A C dopant on an O site next to a F dopant on an O site in ordered Hf0.5Zr0.5O2 (Pc, #7) (polar orthorhombic phase, Hf and Zr in alternate (001) planes, charge -3, on the O site with 2 Hf at 2.12 to 2.24 Å and 2 Zr at 2.15 to 2.26 Å and the O site with 2 Hf at 2.04 to 2.13 Å and 1 Zr at 2.17 Å) was studied in DFT (r2SCAN), where its Bader partial charge q on one hafnium atom lying 1.5 Å from the defect center equals 2.49 e, its Bader partial charge q on one oxygen atom lying 1.9 Å from the defect center equals -1.35 e, its Bader partial charge q on one oxygen atom lying 2.0 Å from the defect center equals -1.35 e, its Bader partial charge q on one hafnium atom lying 2.4 Å from the defect center equals 2.51 e, its Bader partial charge q on one zirconium atom lying 2.5 Å from the defect center equals 2.04 e and its Bader partial charge q on one oxygen atom lying 2.9 Å from the defect center equals -1.31 e. Within HISS, O at an interstitial site in low-density amorphous InGaZnO4, ρ = 5.53 g cm⁻³ (at a site where it rests at charge 0 as a peroxide ion, with O bonded to Ga at 1.91 Å, Zn at 2.02 Å, and O bonded to Zn at 1.90 Å, In at 2.20 Å) (remark: a learned potential made the glass; not checked against measurements, and a related check on crystals missed; one site in one model) is found to have a transition level (0/2-) below Ec of 1.50 eV and a transition level (0/2-) above Ev of 1.99 eV. Sr in place of Zn at the 180° domain wall on (21-30) in wurtzite ZnO (an IDB* with a kink every 2½ cells, whose step moves those kinks, charge 0, one defect per 89 Å² of wall) was studied in LDA on r2SCAN+rVV10 geometries (remark: not checked against measurements), where its energy barrier for the domain wall to step through the defect in the easier direction equals 0.409 eV, its barrier to the wall stepping through the defect in the less favourable direction equals 0.419 eV, its highest overall energy barrier for domain-wall motion past the defect in the easier direction equals 0.725 eV, its highest overall energy barrier for domain-wall motion past the defect in the harder direction equals 0.748 eV and its domain-wall propagation barrier in the absence of the defect, at equal wall area equals 0.524 eV. oxygen vacancy (V_O) in amorphous gallium zinc oxide with Ga:Zn = 1:2 (156-atom sample no. 7) was studied in HISS + transition-state theory with r2SCAN prefactors (remark: a learned potential made the glass; not checked against measurements; corrected for the glass's own relaxation), where its log₁₀ Dq (cm² s⁻¹), q = +2, at 100 °C equals -21.9, its log₁₀ Dq (cm² s⁻¹), q = +2, at 200 °C equals -17.4, its log₁₀ Dq (cm² s⁻¹), q = +2, at 300 °C equals -14.5 and its log₁₀ Dq (cm² s⁻¹), q = +2, at 400 °C equals -12.5. Within DFT (PBEsol), Pca2₁ Hf0.5Zr0.5O2 with 6.25% La on cation sites, compensated by vacancies on 1.56% of O sites ((111) film at +1% biaxial strain, one quasi-random Hf15Zr15La2O63 cell, single domain, axis 1 the long one and 3 along the polarization as counted from fluorite) (remark: not checked against measurements) is found to have an effective d33 of a film clamped by its substrate, along the film normal of -2.34 pm/V. Within r2SCAN + T-matrix and Boltzmann transport, an interstitial Zn atom in cubic boron arsenide (F-43m, #216) (charge +2, no free-carrier scattering, 1e20 defects/cm³, 300 K, relaxation-time approximation) (remark: this method missed its lab check on dopants that give free carriers) is found to have a phonon frequency at 50% thermal conductivity accumulation of 2.2 THz and a phonon mean free path at 50% cumulative thermal conductivity of 520 nm. the intralayer interstitial S_i in unsupported monolayer GaS was studied in r2SCAN+rVV10+SOC (remark: the same atoms are lower as another defect; such values missed their lab check), where its double acceptor level (1-/2-) above Ev equals 3.34 eV, its double acceptor level (1-/2-) below Ec equals -0.54 eV and its vacuum-aligned ε(-1/-2) equals -3.15 eV. Within DFT (r2SCAN), F on N's site next to interstitial F in wurtzite GaN (P63mc) (charge +1) (remark: such values missed their lab check, which had only other elements) is found to have an initial-state shift in Ga 2p core-electron binding energy (ΔCEBE) from its perfect-crystal value, for a single atom 3.8 Å from the defect center of 0.32 eV. cyclo[CH2CHCHCHCHCH] adsorbed on Al-terminated γ-TiAl(110) was studied in r2SCAN+rVV10//rev-vdW-DF2 (remark: the same calculation in rev-vdW-DF2 missed its lab check; the slab's lower magnetic state isn't used), where its formation energy with CH4(g) and H2(g) as reference states equals 7.03 eV. An O atom (bonded to 3 In and 1 Zn; 3.07 Å from the defect) at an O vacancy holding one H (charge +1; as H on metal; the missing O was bonded to 2 In and 1 Zn; nearest metals Zn at 1.9 Å, In at 1.9 Å, In at 2.1 Å, Zn at 3.4 Å and Zn at 3.5 Å) in amorphous In-Zn oxide (In:Zn = 1:1) was studied in DFT (r2SCAN) (remark: not checked against measurements; a learned potential made the glass; without the cell's charged background, about 0.2 eV higher per unit of positive charge; with the core hole its sign may differ), where its ΔEB(O 1s, initial state) with respect to the pristine-film O average equals 0.17 eV and its initial-state ΔBE(O 1s) vs. the same atom without the defect equals 0.07 eV. RuO4 adsorbed on a full inhibitor layer of butanoic acid (bound by nPrCOOH + OH* → C4H7O2* + H2O; 3.4 per nm²) on amorphous SiO2 film surface with an areal OH density of 4.1/nm² (1.45 nm² cell, gas at 10 Pa) was studied in transition-state theory on optB88-vdW//r2SCAN+rVV10 (remark: not checked against measurements; one patch of a glass that a learned potential made; the slab has a lower form; with estimated vibrations), where its lg θeq for molecular adsorption at 250 °C, with no reactions considered equals -6.5. Within ωB97M-V//ωB97X-D3(BJ), gaseous SnF2I (name: difluoroiodotin) is found to have an I 5p weight in the excess-electron MO of the relaxed anion of 40 %, a Sn 5s weight in the excess-electron MO of the relaxed anion of 27 %, a Sn 5p weight in the excess-electron MO of the relaxed anion of 20 %, a F 2p weight in the excess-electron MO of the relaxed anion of 11 % and a r.m.s. radius of the attached electron's orbital in the geometry-optimised anion of 2.3 Å. Within PBE0-D3(BJ)/SMD//B3LYP-D4 with no outer waters, the aqueous conversion of [In(S2O3)(H2O)5]⁺ (octahedral, singlet, ligand bound by 1 S) to [In(S2O3)(H2O)6]⁺ (pentagonal bipyramidal, singlet, ligand bound by 1 S) (balanced by liquid water; ligand, in any protonation state: thiosulfate) (remark: not checked against measurements) is found to have a standard free energy change ΔG° at 25 °C of 26.7 kJ/mol. Within ωB97M-V//ωB97X-D3(BJ), the gas-phase dissociation Zn(OiPr)2⁺ → Zn(OiPr)⁺ + OiPr (remark: not checked against measurements) is found to have a dissociation energy D_0 of 2.68 eV. Within hybrid DFT (HSE06), TaBe12 (I4/mmm, #139) (r2SCAN structure) is found to have a ρ₀λ product along a (constant mean free path approximation) of 20.4 ×10⁻¹⁶ Ω m², a ρλ along the c axis at constant λ of 11.3 ×10⁻¹⁶ Ω m² and a ρλ product (constant mean free path, from the direction-averaged conductivity) of 16.1 ×10⁻¹⁶ Ω m². the gas-phase reaction Hf(CH3O)3Cp + SiH3OH → Hf(OSiH3)(CH3O)3 + CpH (second reactant: a molecular model of a lone silanol, in its smallest model; surface modeled: silica) was studied in r2SCAN-D4//ωB97X-D3(BJ) (remark: not checked against measurements), where its enthalpy barrier at 298 K with respect to the free reactants on the singlet potential energy surface equals 23.3 kJ/mol. Within HSE06 + Boltzmann transport with a constant mean free path, YAl2Ge2 (P-3m1, #164) (r2SCAN structure) (remark: the same calculation in r2SCAN missed its lab check; so anisotropic that a polycrystal's value can lie far from the mean) is found to have an apparent carrier concentration from the magnitude of the mean Hall coefficient at 295 K of 1.05 ×10²² cm⁻³ and a μH/λ at 295 K (mean free path λ in nm) of 3.31 cm²/(V s). Within LAK on r2SCAN geometries, a Zn atom (neighbours O at 1.99, 2.00, 2.01 and 2.04 Å; H at 1.70 Å; nearest metal Zn at 3.02 Å; 1.7 Å from the defect) at interstitial H (charge 0; as H on metal; nearest metals Zn at 1.7 Å, Zn at 1.7 Å, Zn at 3.3 Å, Ga at 3.4 Å and In at 3.5 Å) in amorphous multicomponent oxide with In, Ga and Zn cations in a mole ratio of 1:1:4 (remark: a learned potential made the glass; the structure isn't a minimum in HSE06; this form is never the stable one in HSE06) is found to have a l = 0 component of the spin population in the atom's PAW augmentation sphere of -0.011 electrons, a p-orbital spin population in the atom's PAW sphere of -0.005 electrons and a d-projected spin population within the atomic PAW sphere of 0.090 electrons. Within r2SCAN+rVV10 on rev-vdW-DF2 geometries, an ordered monolayer of the thiol C6HF5S (R-SH → RS* + H*, R = pentafluorophenyl, H* on a surface anion) on bare α-Al2O3(0001) (3.41 molecules per nm², 2 per cell) (remark: this kind of calculation missed its lab check; such changes were mostly too negative) is found to have a work function change upon coating (vacuum level shift, no band bending) of 1.65 eV. Within ωB97X-D3(BJ), the gas-phase reaction Hf(CH3)2Cp2 + SiH(OSiH3)3 → Hf(Si(OSiH3)3)(CH3)2Cp + CpH (second reactant: a molecular model of a hydride; surface modeled: silica) is found to have a S(TS) − S(separated reactants) at 298 K and 1 bar on the singlet spin surface of -233.0 J/(mol K) and a ZPE contribution to ΔH‡ relative to the separated reactants on the singlet surface of 12.8 kJ/mol. A C atom (in C2F3O2; bonded to 2 O and C) of reacted CF3COOH (split into C2F3O2 (on Mo) and H (on Mo)) on Mo(110) surface with a 1/2 ML (2×1) oxygen overlayer in threefold sites (coverage 0.89 per nm²) was studied in PBEsol ΔSCF on r2SCAN+rVV10 geometries (remark: not checked against measurements; other products may be lower), where its C 1s CLS (reference: C bonded to 2 O and C in CF3COOH gas, adsorbate-free surface WF added) equals -3.74 eV. t-ZrO2:Sc (P42/nmc) with 6.25% Sc on the cation sublattice and 1.56% charge-compensating V_O on the O sublattice (clamped to the polar phase's (111) plane at -2% biaxial strain, in its own lowest orientation, one quasi-random Zr30Sc2O63 cell) was studied in r2SCAN+rVV10, where its crystal volume per cation-sublattice site equals 33.26 Å³ and its σ∥ (mean in-plane stress, tensile positive) equals -2.3 GPa. regular network Zn-O bond near the interface of a-InGaZn4O7 with an a-HfO2 overlayer (1.9 Å into the amorphous InGaZn4O7 from interface 2, total charge 0, reaction: Zn-O + H2 → Zn-H + H-O) was studied in r2SCAN+rVV10 (remark: one path at one site in one model; may include a change elsewhere in the stack; not checked against measurements), where its initial-state energy, EIS, with the lone neutral site and H2 in the gas phase as the energy zero equals -0.02 eV, its saddle-point energy relative to the neutral site and H2 at infinite separation equals 0.74 eV and its final-state energy relative to the isolated neutral site and gas-phase H2 equals 0.57 eV. the gas-phase reaction SiCl3(CH2CH2CH3) + Si(NH2)4 → Si(NH2)3(NHSiCl2(CH2CH2CH3)) + HCl (second reactant: a molecular model of an amino group; surface modeled: silicon nitride) was studied in ωB97M-V//ωB97X-D3(BJ) (remark: not checked against measurements), where its enthalpy change of the reaction at 298 K equals 3.3 kJ/mol, its ΔGr at 1 bar and 100 °C equals 13.3 kJ/mol, its ΔGr at 1 bar and 200 °C equals 16.7 kJ/mol, its ΔGr at 1 bar and 300 °C equals 20.2 kJ/mol and its ΔGr at 1 bar and 400 °C equals 23.6 kJ/mol. the aqueous [Ce(C6H4O2)(OH)(H2O)4] complex (pentagonal bipyramidal, doublet, ligand bound by 2 phenolic O; ligand, in any protonation state: catecholate) was studied in ωB97M-V/SMD//B3LYP-D4 with 12 explicit outer waters, where its sum of IAO charges on the outer-shell water molecules equals -0.19 e. Within rev-vdW-DF2, cleavage of hydrogen from surface-bound CH3C(C)CH2, with CH3C(C)CH and H both staying adsorbed, on TaSi2(10-12) terminated by silicon is found to have a r(C···H) of the scissile bond in the transition structure of 1.57 Å, a ν_imag of the transition state (magnitude, slab frozen) of 995 cm^-1, a net adsorbate charge at the transition state from Bader analysis of -2.45 e and a ZPE correction to the forward barrier of -0.12 eV. clean alpha-phase MoO3(010) substrate after HF adsorption (coverage 0.77 per nm², intact) was studied in RPBE-D3//r2SCAN+rVV10 (remark: not checked against measurements), where its E_slab+ads − E_slab − E_ads,free equals -0.13 eV. Within rev-vdW-DF2 on r2SCAN+rVV10 geometries, one Ne atom in BPSG (Si28B6P4O75 model, Si:B:P = 14:3:2) (at one cell's lowest site, centred 2.83 Å from the nearest atom of the undisturbed glass, closest contact Ne to O 2.86 Å) (remark: not checked against measurements; the glass is a bond-switching model) is found to have an energy of solution from the gas phase (negative if energetically favourable) of -0.08 eV. A substrate-free layer, 1.67 nm thick, parallel to the (001) plane of nickel monosilicide (Pnma, #62) (24 atomic layers, both faces Si-terminated and cut 0.59 Å above the next Ni layer) was studied in DFT (r2SCAN) (remark: a slightly lower magnetic state may exist), where its density of states at the Fermi level equals 0.345 states/(eV atom). A Si atom (in SiH2; bonded to 2 H, and to 2 O of the surface) of reacted SiH2Cl2 (split into SiH2 (on O) and 2 × Cl (on Zr)) on monoclinic ZrO2(-111) hydroxylated to 4.5 bridged OH groups/nm² (coverage 0.75 per nm²) was studied in HSE06 ΔSCF on r2SCAN+rVV10 geometries (remark: its lab check passed, but had no case like this; other products may be lower), where its Si 2p3/2 core-level binding energy (CLBE, from the surface's pre-adsorption vacuum level, aligned to one measured peak) equals 106.42 eV. Within ωB97M-V/C-PCM//B3LYP-D4, the Si-N cleavage reaction in the SiN_x wet etch by aqueous H3PO4 (model cluster Si(NH2)3-NHSiF3) (3 further explicit waters, etchant at 1 mol/L, an alternative to the lowest path found, associative path) (remark: this method missed its lab check; ωB97M-V's Si-N barriers are far below those from measured etch rates) is found to have a free energy of activation ΔG_act (25 °C, max. rise from reactants or any prior minimum) of 140.7 kJ/mol. the reaction Al(iPr-amd)(C2H5)* → Al(iPr-amd)* + C2H5* on Al-terminated θ-CuAl2(001) (iPr-amd: N,N'-diisopropylacetamidinate) was studied in rev-vdW-DF2 (remark: the saddle has no imaginary mode on a rigid slab), where its r(Al···C) of the scissile bond in the transition structure equals 2.30 Å, its net adsorbate charge at the transition state from Bader analysis equals -1.62 e and its ZPE correction to the forward barrier equals -0.04 eV.